Simulation summary

Compound  Space group  Functional  Result
CsRb3Au4O4  Imm2  MACE-MPA-0 (machine-learned potential)  heat of formation -0.93 eV/atom
V4Fe5Ga  P4/mmm  PET-OMat-S (machine-learned potential)  mean atomic volume 11.9 Å³ per atom
ordered Mg₀.₇₅Zn₀.₂₅O  P4/nmm  HISS  calculated E_g (direct) 6.487 eV
SnHfSe₃  P2₁/m  HSE  calculated E_g (direct) 0.557 eV